When V₂PdSi₂ (space group P4/mbm) (-2.25% (001) biaxial strain, out-of-plane dimension fixed) is calculated with r2SCAN, the mean nearest-neighbour distance is 2.360 Å, the shortest Pd–neighbor distance in the first coordination shell is 2.394 Å and the longest Pd–X distance (X = first-shell neighbor) is 2.394 Å.
We ran r2SCAN on Al5BN5P (space group Cm) (on the lattice of Ga5BN5P) and found that its mean nearest-neighbour distance is 1.859 Å.
When InSb (space group Cmcm) (+2% biaxial strain in the (100) plane, other dimensions held) is calculated with r2SCAN, the mean nearest-neighbour distance is 2.981 Å, the shortest In–neighbor distance in the first coordination shell is 3.037 Å and the longest In–X distance (X = first-shell neighbor) is 4.063 Å.
When GaVO₄ (space group P2/c) (fixed GaTaO₄ cell) is calculated with r2SCAN, the mean nearest-neighbour distance is 1.844 Å and the average distance from the V site to its 6 nearest neighbors is 1.939 Å.
We ran r2SCAN on SrAu₂ (space group P6/mmm) and found that its mean nearest-neighbour distance is 2.952 Å, its lattice constant a is 4.751 Å, its c lattice constant is 3.919 Å and its average distance from the Sr site to its 12 nearest neighbors is 3.371 Å.
We ran PBEsol on W₅Mn₃ (space group I4/mmm) (fixed Fe₅Mn₃ cell) and found that its mean nearest-neighbour distance is 2.384 Å and its average distance from the W site to its 8 nearest neighbors is 2.408 Å.
When NbSn₄S₆Se₄ (space group P3m1) (sheared by +3.6% between the [112̄0] and [11̄00] axes) is calculated with r2SCAN+D3(BJ), the mean nearest-neighbour distance is 2.576 Å, the shortest Nb–neighbor distance in the first coordination shell is 2.516 Å and the longest Nb–X distance (X = first-shell neighbor) is 2.683 Å.
We ran r2SCAN on Rh2O3(II)-type In₂O₃ (sheared by +1.2% between the [001] and [010] axes) and found that its mean nearest-neighbour distance is 2.144 Å, its shortest O–neighbor distance in the first coordination shell is 2.134 Å and its longest O–X distance (X = first-shell neighbor) is 2.306 Å.
We ran HSE06+D3 on C₆H₁₀Cl₄N₄Pd (space group P1̄) (fixed C₆H₁₀Cl₄N₄Ni cell) and found that its mean nearest-neighbour distance is 1.272 Å and its average distance from the Pd site to its 4 nearest neighbors is 2.299 Å.
We ran r2SCAN on CuCo₂Al₃ (space group I4/mmm) (sheared by +6.75% between the [100] and [001] axes) and found that its mean nearest-neighbour distance is 2.390 Å, its shortest Al–neighbor distance in the first coordination shell is 2.367 Å and its longest Al–X distance (X = first-shell neighbor) is 2.976 Å.
We ran r2SCAN on Mg₂HgZn₂S₅ (space group I4̄m2) (fixed Mg₂HgZn₂Se₅ cell) and found that its mean nearest-neighbour distance is 2.517 Å and its average distance from the S site to its 4 nearest neighbors is 2.548 Å.
When BaLuCuFeO5 (space group P4mm) (+1.5% uniaxial strain along [110], other dimensions held) is calculated with r2SCAN (remark: not the ground state), the mean nearest-neighbour distance is 2.070 Å, the shortest Cu–neighbor distance in the first coordination shell is 1.945 Å and the longest Cu–X distance (X = first-shell neighbor) is 1.945 Å.